{"compound": "La2VIr4Si3", "space_group": "P-4m2", "system": "Ge substituting for Si (5-fold site), 1 in 9", "method": "OFR2", "remark": "doubtful", "total spin magnetic moment of the cell [μ_B]": 2.413}
{"compound": "rocksaline MoMgN₂", "system": "Ag(Mo), 1 in 8", "method": "DFT-r2SCAN", "total spin magnetic moment of the cell [μ_B]": 2.943, "highest spin magnetic moment among all atomic sites [μ_B]": 0.384}